compound & system & functional & remark & migration barrier of the Si interstitial or interstitialcy (along [-111]) [eV] & migration barrier of the Si interstitial or interstitialcy (along [1-12]) [eV] \\
\hline
Si diffusion along the coincidence-site-lattice interface between Mo(110) and Ti-terminated TiN(111) & surface cell ratio 14:13, misorientation 0.8°, ε1 = 0.2% and ε2 = -2.7% in TiN & GGA-PBEsol & the same calculation in r2SCAN missed its lab check; an idealized interface; may depend on the cell's width & 2.10 & 2.10 \\